RPBE//rev-vdW-DF2 predicts that the reaction Al(CH3)2Cl* → Al(CH3)Cl* + CH3* on Al/Ni-terminated NiAl(110) precovered with 3.2 CH2CHCH2 per nm² (0.94 nm² cell) (remark: the barrier may be too high, as the path starts above the reactants' lowest state; the saddle has no imaginary mode on a rigid slab) has a TS energy vs. gas-phase reactant of 1.21 eV and a change in transition-state energy from the clean surface, with both energies relative to the gas of 1.15 eV.
optB88-vdW//rev-vdW-DF2 gives the surface reaction Al(CH$_3$)$_3$_ads → Al(CH$_3$)$_2$_ads + CH$_3$_ads on Mo(110) with an O precoverage of 6.2 × 10¹⁴ atoms/cm² (slab area 1.12 × 10⁻¹⁴ cm² per cell) (remark: the same calculation in rev-vdW-DF2 missed its lab check on clean surfaces' barriers) a TS energy vs. gas-phase reactant of -1.22 eV.